[HSE06 ΔSCF] SiO₂/4H-SiC(112̄0) interface, Si atom (bonded to 3 C at 1.84 to 1.85 Å; 2.0 Å from the defect's centre; 2.1 Å into the 4H-SiC from the interface) at a C vacancy (charge +2; 3.8 Å into the 4H-SiC from the interface) in a stack (remark: atoms' shifts narrowly missed their lab check; one small model of the interface; the frozen core made Si's shifts 12% too large in test molecules): ΔBE(Si 2p) vs. the interior average of defect-free 4H-SiC = 1.28 eV
[PBEsol ΔSCF on HSE06 geometries] SiO2 on Si(001) under 1.5% biaxial tension, Si atom (bonded to 1 H at 1.47 Å and 3 O at 1.62 to 1.64 Å; 3.6 Å into the amorphous SiO2 from the interface) in a stack (remark: atoms' shifts narrowly missed their lab check; one small model of the interface; the frozen core made Si's shifts 12% too large in test molecules; includes this model's interface dipole): ΔBE(Si 2p) vs. the mean in the Si interior = 3.44 eV, Si 2p binding-energy shift in the initial-state approximation, referenced to the mean line inside the silicon = 1.14 eV, final-state part of the Si 2p CLS (vs. Si interior mean) = 2.30 eV
[HSE06 ΔSCF] HfO2/SiO2 on Si(001), Si atom (bonded to 1 H at 1.59 Å and 3 Si at 2.33 to 2.34 Å; bonded to the added H; 7.0 Å into the Si from the Si/SiO2 interface at the channel's upper face) at interstitial H (charge +1; 7.8 Å into the Si from the Si/SiO2 interface at the channel's lower face) in a stack (remark: atoms' shifts narrowly missed their lab check; one small model of the interface; the frozen core made Si's shifts 12% too large in test molecules): Si 2p CLS vs. the average BE inside defect-free Si = 1.06 eV
[HSE06 ΔSCF] amorphous SiO2 on β-Ga2O3(010), Si atom (bonded to 4 O at 1.57 to 1.65 Å; 0.5 Å into the amorphous SiO2 from the interface) in a stack (remark: atoms' shifts narrowly missed their lab check; one small model of the interface; the frozen core made Si's shifts 12% too large in test molecules): ΔEB(Si 2p) referenced to the average line position inside the a-SiO₂ layer = 0.19 eV
[HSE06 ΔSCF on r²SCAN geometries] diamond cubic Si [Fd3̄m], Hᵢ–Cᵢ, charge -1, atom: Si with 1 C at 1.88 Å and 2 Si at 2.30 to 2.31 Å, 1.9 Å from the defect (remark: such values missed their lab check; one k-point can split like atoms by about 0.3 eV; the frozen core may make Si's shifts 10 to 20% too large): Si 2p core-level shift relative to the perfect crystal = -1.02 eV
[HSE06 ΔSCF on r²SCAN geometries] β-Si₃N₄ [P6₃/m], Va_N–C_Si, charge +3, on the N site with 3 Si at 1.73 Å, atom: Si with 3 N at 1.65 to 1.66 Å, 2.4 Å from the defect (remark: such values missed their lab check; the frozen core may make Si's shifts 10 to 20% too large): Si 2p core-level shift relative to the perfect crystal = 2.18 eV
[PBEsol ΔSCF on r²SCAN geometries] sinoite (Si₂N₂O), F_O defect, charge -1, atom: Si with 1 F at 1.77 Å, 3 N at 1.79 to 1.94 Å and 1 Si at 2.46 Å, 1.2 Å from the defect (remark: such values missed their lab check; the frozen core may make Si's shifts 10 to 20% too large): Si 2p core-level shift relative to the perfect crystal = -1.14 eV
[PBEsol ΔSCF on HSE06 geometries] SiO₂ on (001)-oriented Si₀.₇₅Ge₀.₂₅ strained to match the silicon lattice, Si atom (bonded to 3 Si at 2.36 to 2.44 Å and 1 Ge at 2.66 Å; 2.2 Å from the defect's centre; 2.3 Å into the Si0.75Ge0.25 from the interface) at a Ge vacancy (charge 0; 0.5 Å into the Si0.75Ge0.25 from the interface) in a stack (remark: atoms' shifts narrowly missed their lab check; one small model of the interface; the alloy is an ordered stand-in; atoms move off their sites; the frozen core made Si's shifts 12% too large in test molecules): defect-induced shift in the Si 2p binding energy of the same atom = 0.23 eV, initial-state term of ΔEB(Si 2p) relative to the same atom in the defect-free model = 0.47 eV, ΔEB^final(Si 2p), screening term only, vs. the same atom without the defect = -0.24 eV